Simulation summary

At the PBEsol level, Ni3Cu2(10-11) (#166) (6.4 Å thick film) shows a surface energy of 2.40 J/m².
According to v2-sregTM, Zr2In(100) (#12) (11.5 Å thick film) has a work function of 4.44 eV.
According to optB88-vdW, Cs2IrBr5 (#123) has a density of states within about 0.4 eV of the Fermi level of 0.754 states/eV per atom, a spin polarisation near the Fermi level of -17.71 % and a largest spin moment on one atom of 0.364 μB.
According to PBEsol, N replacing O (site 7 of 8) in silica (SiO2) (#1) (1/16 substitution) has a computed widest gap near the Fermi level of 4.048 eV and a computed gap between filled and empty levels of 0.875 eV. Experimentally, undoped SiO2 (amorphous, fused silica) has a band gap of 9.0 eV (298 K).
According to PBEsol, W replacing Mo (site 1 of 4) in NbMo7 (#123) (1/28 substitution) has a density of states within about 0.4 eV of the Fermi level of 0.539 states/eV per atom.
According to r²SCAN, Si replacing Ge in Ni5SnGe (#123) (1/4 substitution) has a lattice constant a of 3.725 Å, a lattice constant c of 6.388 Å, a mean distance from the doped site to its 8 nearest neighbours of 2.278 Å and a change in volume per atom of -0.815 %.
According to HSE06, Ge5Te6(110) (#12) (17.5 Å thick film) (remark: doubtful: this k-mesh is coarse for a metal) has a work function of 5.02 eV.
According to HSEsol, a (110) film of NbRuRhAl (about 8 Å thick, with Ti for the outermost Al) has a density of states within about 0.2 eV of the Fermi level of 0.599 states/eV per atom.
According to r²SCAN, TlSe-type InGaTe2 (I4/mcm) has an energy of formation of -0.36 eV per atom.
According to optPBE-vdW, Cu3AgZn2Ge2Se8 (#5) (remark: doubtful: it includes the strain energy of another functional's geometry) has an energy of mixing from Ag2ZnGeSe4 and Cu2ZnGeSe4 in the I-42m structure of 5.884 meV/atom.
According to r2SCAN+D3(BJ), a neutral vacant Li site in KLi2F3 (#139) (54-atom cell, chemical potentials of the pure elements) has a defect formation energy of 7.06 eV.
According to optPBE-vdW, ScAgZnAl(110) (#216) (9.1 Å thick film) has a work function of 4.33 eV.